Calculated properties

When the reaction Hf(cyclo[CCHCHCHCH])CpCl* → Hf(cyclo[CCHCHCHCH])Cl* + (Cp)* on Hf/N-terminated HfN(100) is calculated with rev-vdW-DF2, the Hf–C distance in the transition state, breaking bond is 2.63 angstrom, the abs(ν<sub>imag</sub>) at the TS, rigid slab is 60 1/cm, the q<sub>ads</sub>(TS), net Bader charge is -1.06 e and the ΔZPE‡ (forward) is -0.03 eV.
We ran rev-vdW-DF2 on the reaction HfCp2Cl2* → HfCpCl2* + (Cp)* on Si-terminated HfSi(210) (axes b < c < a) (remark: DFT didn't follow the whole path) and found that its Hf–C distance in the transition state, breaking bond is 3.27 angstrom, its abs(ν<sub>imag</sub>) at the TS, rigid slab is 47 1/cm, its q<sub>ads</sub>(TS), net Bader charge is -0.61 e and its ΔZPE‡ (forward) is -0.09 eV.